Calculations on ScLiS2 (R-3m) with r2SCAN yield a ρ of 2.69 g/cm³, an energy relative to competing phases of -83 meV/atom and an atomisation energy per atom of 4.90 eV atom⁻¹. Calculations on ZnMgLi5As3 (P6_3mc) with r2SCAN yield an electronic contribution to the dielectric constant from r2SCAN of 7.78. With r2SCAN+rVV10, we obtain for Cu2SiTe3 (Cmc2_1) an E_f of -0.08 eV atom⁻¹. Calculations on TaHg4Bi2O4F4 (P-1) with r2SCAN+rVV10 yield an incompressibility of 78 GPa. Calculations on the (3 1 2) surface of CoZn4S5 (I-4) with r2SCAN yield a surface energy γ of 0.61 J/m2. Calculations on PdYGe2 (Cmcm) with r2SCAN+rVV10 yield a net spin moment of 0.00 μ_B/atom. Calculations on the (1 0 0) surface of VMg3S4 (I4/mmm) with r2SCAN+rVV10 yield a surface energy γ of 0.70 J/m2. Calculations on ZnPbTe2 (R3m) (temperature: 600, bands: hse06, carriers: holes, doping: 19) with AMSET without the carriers' screening of phonons (r2SCAN's bands fitted to HSE06's, with spin-orbit coupling) yield a hole mobility at 600 K (AMSET) of 20 cm² V⁻¹ s⁻¹, an AMSET-calculated p-type mobility at 600 K along the axis with the second-highest mobility of 18 cm² V⁻¹ s⁻¹, a POP share of the total hole scattering rate at 600 K (pure crystal) of 93 %, an inverse hole lifetime due to polar phonons in the impurity-free crystal at 600 K of 159.6 per ps, a hole mobility at p = 10¹⁹ cm⁻³ and 600 K (AMSET) of 19 cm² V⁻¹ s⁻¹ and an AMSET electrical conductivity at 600 K for a hole concentration of 10¹⁹ cm⁻³ of 30 S/cm. Calculations on LiWN2 (P63/mmc) with rev-vdW-DF2 yield a net spin moment of 0.00 μ_B/atom. Calculations on Zn13Sb10 (C2) with r2SCAN yield a net spin moment of 0.00 μ_B/atom. Calculations on LiMgMn2GeAs (P4mm) with PBEsol yield an E_f of -0.30 eV atom⁻¹. Calculations on Sc2LiO3 (Immm) with r2SCAN yield a shear modulus of 111 GPa and a Young's modulus (Y) of 270 GPa. Calculations on ScHgO2 (R-3m) with PBEsol yield a shear modulus of 37 GPa and a Young's modulus (Y) of 101 GPa. With HSE06, we obtain for Mg3CsGeSb (P4/nmm) an E_f of -0.48 eV atom⁻¹. With r2SCAN+rVV10, we obtain for WTe3O9 (P6_3) an E_f of -1.45 eV atom⁻¹. Calculations on GaIn2Li3Te6 (I-42d) with r2SCAN yield a computed VBM–CBM gap of 2.00 eV. Calculations on Ca2Na (P-3m1) with r2SCAN yield a ρ of 1.35 g/cm³, an energy relative to competing phases of 44 meV/atom, an atomisation energy per atom of 1.70 eV atom⁻¹ and a D(EF) of 0.71 per eV per atom. With r2SCAN+rVV10, we obtain for Mg3GeSb4B4F34 (R-3) an incompressibility of 31 GPa. With r2SCAN, we obtain for Ni2SrKH6 (Fm-3m) a difference in reflectivity between polarization directions at a wavelength of 633 nm of 0 points, an avg. imaginary dielectric constant from band-to-band transitions (800–2500 nm) of 12.1, a spectrally averaged (700–1350 nm) volume-normalised absorption of a small nanosphere in water of 9.5 μm² per μm³ and a spectrally averaged (400–700 nm) volume-normalised absorption of a small nanosphere in water of 41.0 μm² per μm³. With r2SCAN, we obtain for V2MoC3 (P-6m2) an E_f of -0.32 eV atom⁻¹. With r2SCAN+U, we obtain for Mo7Gd7O30 (R-3) a shear modulus of 60 GPa and a Young's modulus (Y) of 158 GPa. With r2SCAN, we obtain for Al2SiO5 (I4_1/amd) a ρ of 3.39 g/cm³, an energy relative to competing phases of 16 meV/atom and an atomisation energy per atom of 6.44 eV atom⁻¹. Experiment gives Al2SiO5 (andalusite, Pnnm) a density of 3.145 g/cm³ (natural chiastolite, crystal density). Calculations on Mg2Hg2Te3I2 (I-4m2) (scheme: MBD-FI, parts: layers) with HSE06 without dispersion (on r2SCAN+rVV10's structures) yield an E_exf (HSE06, no dispersion) of -1.2 meV/Å². Calculations on TiAl3 (I4/mmm) with r2SCAN yield a ρ of 3.43 g/cm³, an energy relative to competing phases of -68 meV/atom, an atomisation energy per atom of 4.30 eV atom⁻¹ and a D(EF) of 0.31 per eV per atom. As measured, TiAl3 (D0_22, I4/mmm) has a density of 3.369 g/cm³.